Calculated properties

Within harmonic transition-state theory on rev-vdW-DF2, H2* → 2 H* on Si-terminated NiSi2(111) at 9.5 Cl nm⁻² precoverage (1.15 nm² of surface per periodic cell) (remark: this method missed its lab check on clean surfaces' barriers; the surface itself rearranges; DFT didn't follow the whole path) is found to have a decadic logarithm of the forward rate coefficient in s⁻¹ at 200 °C of -0.1, a decadic logarithm of the forward rate coefficient in s⁻¹ at 300 °C of 1.6, a decadic logarithm of the forward rate coefficient in s⁻¹ at 400 °C of 2.8, a log10 k_b (s⁻¹ per site, unit coverages) at 300 °C of 4.3 and a log₁₀ of the reaction probability per gas-surface collision at 300 °C, without blocking by the layer of -10.2.